Simulation summary

Task: estimate the PBEsol result for orthorhombic Ag3Bi (Pmmn) (on the lattice of Ag3Sb).
Answer: average DOS within approximately ±0.2 eV of the Fermi level 0.282 states/eV per atom

Task: estimate the r²SCAN result for BeCN2 (I-42d) (at 6 GPa) (remark: without LO-TO splitting).
Answer: maximum zone-center phonon frequency (no LO-TO splitting) 2230 cm⁻¹

Q: What does optPBE-vdW give for MgPtPd2 (P4/mmm) (+1% biaxial strain in the (001) plane)?
A: The average DOS within approximately ±0.2 eV of the Fermi level is 0.996 states/eV per atom, the average electron speed at the Fermi level is 3.580 10⁵ m/s, the strain energy is 0.834 meV per atom and the ⟨σ_∥⟩ (tension positive) is 0.968 GPa.

Q: What does EAM (force field) give for orthorhombic Ag8CuNi (Cmmm)?
A: The G_Hill is 33.91 GPa, the Young's modulus (Voigt–Reuss–Hill average) is 92.29 GPa, the Γ-point frequency of the computational cell's topmost phonon branch is 197.2 cm⁻¹, the ΔE_mix vs. I4/mmm Ag4Cu and I4/mmm Ag4Ni is 0.713 meV per atom, the Hill-averaged Poisson ratio is 0.361 and the aggregate compressional wave velocity V_P is 3.927 km/s.

Q: What does r²SCAN give for tetragonal SrPdSi3 (I4mm)?
A: The atomic volume is 18.6 A^3/atom.

Q: What does PBEsol give for tetragonal BaLu3 (P4/mmm)?
A: The lowest ω_opt(Γ) (< 0 if imaginary) is 20.08 cm⁻¹.

Task: estimate the PET-OMat-S+D3(BJ) (machine-learned potential) result for tetragonal BeCdSn2As4 (I-4).
Answer: atomic volume 24.9 A^3/atom

Q: What does M05-2X give for CuAgCl2 (P-4m2)?
A: The calculated min. direct gap is 5.126 eV.

Task: estimate the PET-MAD-S 1.6 (machine-learned potential) result for Mo3Ru2Cu3 (Amm2).
Answer: E_f 0.28 eV per atom

Task: estimate the SG4 result for tetragonal Rb2SeBr4 (I4/mmm).
Answer: m_h* (harmonic average over directions) 5.440 m_0, G_Hill 5.03 GPa, Young's modulus (Voigt–Reuss–Hill average) 12.51 GPa, c11 15.84 GPa and c12 3.97 GPa

Q: What does MACE-MPA-0 (machine-learned potential) give for trigonal Ba2SrZn2 (P-3m1)?
A: The lowest ω_opt(Γ) (< 0 if imaginary) is 59.25 cm⁻¹.

Task: estimate the PET-OMAD-S (machine-learned potential) result for normal spinel dimagnesium titanate (Fd-3m).
Answer: atomic volume 10.5 A^3/atom

Q: What does PBEsol give for c-trizirconium tetranitride (I-43d) (+2% biaxial strain in the (001) plane)?
A: The lowest ω_opt(Γ) (< 0 if imaginary) is 127.1 cm⁻¹.

Q: What does r²SCAN give for tetragonal Rb2ZnBr4 (rubidium zinc bromide) (I4/mmm)?
A: The lowest ω_opt(Γ) (< 0 if imaginary) is 32.34 cm⁻¹.

Task: estimate the HSEsol result for PdSi2 (I4/mcm) (on the lattice of CoSi2).
Answer: lowest ω_opt(Γ) (< 0 if imaginary) -69.37 cm⁻¹

Q: What does PBEsol give for Cs2BaMnBr6 (P-3m1) (on the lattice of Cs2SrMnBr6)?
A: The largest local magnetic moment (spin contribution) is 4.464 μ_B.

Q: What does mBJ give for rhombohedral GaSbO3 (R3m) (remark: doubtful)?
A: The m_h* (harmonic average over directions) is 1.886 m_0.

Q: What does optB88-vdW give for K3NaCl4 (Cmmm)?
A: The E_f is -2.41 eV per atom.

Q: What does PBEsol give for NbZr3N4 (Pmmm)?
A: The E_f is -1.74 eV per atom.

Q: What does SevenNet-0 (machine-learned potential) give for rhombohedral ordered GaP0.6Sb0.4 (R3m) (+0.8% uniaxial strain along [11-20])?
A: The atomic volume is 24.0 A^3/atom.

Task: estimate the r²SCAN+rVV10 result for tetragonal Sc3Pd2Cu (P4/mmm) (remark: doubtful: it includes the strain energy of another functional's geometry).
Answer: E_f -0.71 eV per atom

Task: estimate the r²SCAN result for SiGe (Pmma) (+3% biaxial strain in the (010) plane).
Answer: longest center-to-vertex distance in the Si coordination polyhedron 2.426 angstrom and lattice strain perpendicular to the (010) planes -1.106 %

Q: What does LDA give for tetragonal AlB2P2As (I-4m2) (+2% biaxial strain in the (001) plane)?
A: The calculated band gap E_g is 0.53 eV.

Task: estimate the r²SCAN+D3(BJ)-ATM result for Rb2NaZrOF5 (I4mm) (remark: doubtful).
Answer: m_h* (harmonic average over directions) 3.793 m_0

Q: What does PBEsol+DMFT give for trigonal BaRhSiO6 (P312)?
A: The largest long-lived d-shell local moment in the paramagnetic state is 0.733 μ_B, the instantaneous d-shell moment (maximum over sites) is 1.666 μ_B and the m*/m_band is 1.466.

Task: estimate the r²SCAN+SOC result for tetragonal PbSiGe6 (I-4) (+2% biaxial strain in the (001) plane).
Answer: calculated band gap E_g 0.00 eV

Task: estimate the HSE06 result for tetragonal Ba2CrVSO5 (I4mm) (remark: not the ground state).
Answer: calculated band gap E_g 1.41 eV

Task: estimate the vdW-DF3-opt2 result for hexagonal TaPdSi (P-62m) (remark: doubtful: it includes the strain energy of another functional's geometry).
Answer: E_f -0.52 eV per atom

Q: What does PBEsol give for orthorhombic MnFe3Co2Ni2 (C222) (remark: doubtful)?
A: The average DOS within approximately ±0.4 eV of the Fermi level is 1.259 states/eV per atom, the spin polarisation near the Fermi level is -18.97 %, the G_Hill is 92.63 GPa, the Young's modulus (Voigt–Reuss–Hill average) is 237.2 GPa, the Γ-point frequency of the computational cell's topmost phonon branch is 308.7 cm⁻¹ and the largest local magnetic moment (spin contribution) is 2.495 μ_B.

Task: estimate the evGW0@r²SCAN result for orthorhombic KAu2PSe4 (I222) (at 1.5 GPa).
Answer: calculated min. direct gap 1.961 eV

Q: What does PET-OMAD-S (machine-learned potential) give for Ta5NbN6 (I4/mmm) (remark: doubtful: the cell and its end members may not have kept one structure)?
A: The ΔE_mix vs. Pm-3m NbN and Pm-3m TaN is -1.515 meV per atom.

Q: What does r²SCAN+rVV10 give for tetragonal VRuGa (I4mm)?
A: The E_f is -0.40 eV per atom.